Task: estimate the HSE06 result for TiV$_{2}$C$_{2}$ (#71) (remark: doubtful: it includes the strain energy of another functional's geometry).
Answer: heat of formation -0.80 eV per atom

Task: estimate the optB88-vdW result for substitutional antimony on the tin site ($\mathrm{Sb_{Sn}}$) in SnGe$_{11}$ (#8) (1/4 substitution).
Answer: density of states within about 0.4 eV of the Fermi energy 0.137 states/eV per atom

Q: What does HSE06 give for AgZnHgGaS2Se2 (Cm)?
A: The heat of formation is -0.53 eV per atom.

Task: estimate the PBEsol result for Ga2SiSe (I-42d).
Answer: Debye temperature from elastic constants 319.6 K

Task: estimate the HSEsol result for MnNi$_{5}$(010) (#65) (t$_{film}$ = 5.2 Å).
Answer: density of states within about 0.2 eV of the Fermi energy 0.223 states/eV per atom, electron spin polarization in an energy window around E$_{F}$ -2.20 % and maximum atom-resolved spin moment 3.761 Bohr magnetons

Task: estimate the PBEsol result for the neutral gallium vacancy ($\mathrm{V_{Ga}}$) (site 2 of 2) in InGaN$_{2}$ (#38) (32-atom supercell, referenced to the pure elements).
Answer: formation enthalpy 7.41 eV

Task: estimate the r2SCAN+rVV10 result for substitutional chromium on the aluminum site ($\mathrm{Cr_{Al}}$) (6-fold site) in θ-Al$_{2}$O$_{3}$ (#12) (1/12 substitution) (remark: doubtful: it includes the strain energy of another functional's geometry).
Answer: substitution energy 2.32 eV

Q: What does mTASK give for V substituting for Ge in Ge2As2Te5 (P-3m1) (1 in 8)?
A: The total magnetization of the cell is 3 Bohr magnetons and the maximum atom-resolved spin moment is 2.793 Bohr magnetons.

Task: estimate the LDA result for BaSrAgBi(110) (#216) (t$_{film}$ = 5.7 Å).
Answer: CBM depth below vacuum 2.33 eV

Q: What does r2SCAN give for CaGe$_{3}$(101) (#139) (t$_{film}$ = 12.6 Å)?
A: The average nearest-neighbour interatomic distance is 2.693 Å, the slab thickness between the outermost nuclei is 11.81 Å and the shortest nearest-neighbor distance is 2.543 Å.

Task: estimate the LDA result for substitutional rhodium on the iridium site ($\mathrm{Rh_{Ir}}$) in A15 Ti$_{3}$Ir (1/8 substitution).
Answer: density of states within about 0.4 eV of the Fermi energy 1.387 states/eV per atom

Task: estimate the OFR2 result for substitutional silver on the iridium site ($\mathrm{Ag_{Ir}}$) (12-fold site) in Y$_{2}$HfIr$_{3}$ (#123) (1/27 substitution) (remark: doubtful).
Answer: density of states within about 0.4 eV of the Fermi energy 0.466 states/eV per atom

Task: estimate the MS0 result for TaVSi(100) (#129) (t$_{film}$ = 5.3 Å) (remark: doubtful: it includes the strain energy of another functional's geometry).
Answer: surface energy σ 2.94 J/m^2

Q: What does HISS give for the neutral gallium vacancy ($\mathrm{V_{Ga}}$) (site 2 of 4) in Ga$_{7}$Al$_{3}$ (#2) (supercell size: 30 atoms)?
A: The density of states within about 0.4 eV of the Fermi energy is 0.336 states/eV per atom.

Q: What does OFR2 give for neutral antisite tellurium on the germanium sublattice ($\mathrm{Te_{Ge}}$) in PdGeTe (#198) (supercell size: 24 atoms)?
A: The density of states within about 0.4 eV of the Fermi energy is 0.340 states/eV per atom.

Task: estimate the rVV10 result for PtPdTe$_{3}$S (#156).
Answer: V/N 24.1 Å3/atom

Task: estimate the HSE06 result for the (110) surface of Mg2NiAg (P4/mmm) (19.5 Å film).
Answer: vacuum work function 3.95 eV

Q: What does WC give for Ca$_{2}$GeP$_{2}$(100) (#36) (t$_{film}$ = 3.8 Å)?
A: The computed energy band gap is 1.51 eV.

Task: estimate the r2SCAN+D3(BJ) result for a free-standing 2D crystal of MgMn$_{2}$O$_{8}$ (#164) (N = 2 layers) (remark: doubtful).
Answer: average electron effective mass 3.83 m0

Q: What does HLE16 give for BaAgBiTe$_{3}$(010) (#11) (t$_{film}$ = 6.8 Å)?
A: The CBM depth below vacuum is 4.35 eV.

Q: What does vdW-DF2 give for Ti$_{3}$Mn$_{8}$Ga (#156)?
A: The density of states within about 0.4 eV of the Fermi energy is 1.286 states/eV per atom.

Q: What does WC give for substitutional bromine on the chlorine site ($\mathrm{Br_{Cl}}$) (next to 1 Co) in Cs$_{3}$CoCl$_{5}$ (#140) (1/20 substitution)?
A: The total magnetization of the cell is 12 Bohr magnetons and the maximum atom-resolved spin moment is 2.453 Bohr magnetons.

Q: What does PBEsol give for the neutral phosphorus vacancy ($\mathrm{V_{P}}$) (site 1 of 2) in In$_{6}$P$_{2}$AsSb$_{3}$ (#25) (supercell size: 24 atoms)?
A: The computed ε(lowest unoccupied) − ε(highest occupied) is 0.000 eV.

Task: estimate the mBEEF result for In$_{2}$Ga$_{2}$N$_{3}$As (#160).
Answer: density of states within about 0.2 eV of the Fermi energy 0.064 states/eV per atom

Q: What does rVV10 give for substitutional cadmium on the germanium site ($\mathrm{Cd_{Ge}}$) in alpha-quartz GeO$_{2}$ (dopant: Cd, 16.7%)?
A: The total magnetization of the cell is 2 Bohr magnetons and the maximum atom-resolved spin moment is 0.420 Bohr magnetons.

Task: estimate the PBEsol result for a (0001)-oriented slab of CrCo$_{3}$ (approximately 8 Å thick, with Ir on the outermost Co sites).
Answer: total magnetic moment per atom 0.01 μ_B/atom

Q: What does HSE06 give for Mg$_{2}$HfZn$_{3}$(101) (#123) (t$_{film}$ = 12.0 Å)?
A: The computed energy band gap is 0.00 eV.

Q: What does MACE-MPA-0 (machine-learned potential) give for a neutral nitrogen interstitial defect ($\mathrm{N_{i}}$) in Ba$_{3}$CaIr$_{2}$O$_{9}$ (#164) (30-atom supercell, referenced to the pure elements)?
A: The formation enthalpy is 2.46 eV.

Q: What does MS-B86bl give for BaCaPtAl (#160)?
A: The density of states within about 0.4 eV of the Fermi energy is 0.879 states/eV per atom.

Q: What does r2SCAN give for substitutional bismuth on the tin site ($\mathrm{Bi_{Sn}}$) (site 1 of 3) in Sr$_{2}$Cu$_{3}$ZnSn$_{4}$ (#21) (1/12 substitution)?
A: The substitution energy is 0.28 eV.

Q: What does HSE06 give for neutral interstitial nitrogen ($\mathrm{N_{i}}$) in Ti$_{8}$N$_{4}$O (#115) (26-atom supercell, referenced to the pure elements) (remark: doubtful: it includes the strain energy of another functional's geometry)?
A: The formation enthalpy is -3.54 eV.

Task: estimate the r2SCAN result for Sr$_{3}$MnN$_{3}$(0001) (#176) (t$_{film}$ = 10.4 Å).
Answer: total magnetic moment per atom 0.28 μ_B/atom